Computed values

Calculations on the point defect As_{O} in cubic In₂O₃ (charge +2, spin 1/2, about C1 symmetry, nucleus: In with 5 O at 2.08 to 2.22 Å and 1 As at 2.70 Å, 2.7 Å from the atom with the most spin) with DD-PBE0 on HSE06 geometries (remark: this charge is never the stable one) yield a C_Q(¹¹⁵In) of 142 MHz and an integrated spin magnetization in the atom's Voronoi volume of 0.031 electrons.